compound, space group, case, theory, remark, isotropic part of the nitrogen-14 hyperfine tensor [MHz], dipolar hyperfine coupling T of ¹⁴N (A∥ = A_iso + 2T) [MHz], ¹⁴N quadrupole coupling constant e²qQ/h [MHz], spin density integrated over the atom's Voronoi cell [electrons]
beta-Si3N4, P63/m, "interstitial H next to interstitial O, charge 0, spin 1/2, about C1 symmetry, nucleus: N with 3 Si at 1.74 Å, 2.53 Å from the atom with the most spin", DD-PBE0 on HSE06 geometries, this charge is never the stable one, 2.76, 3.05, -2.40, 0.049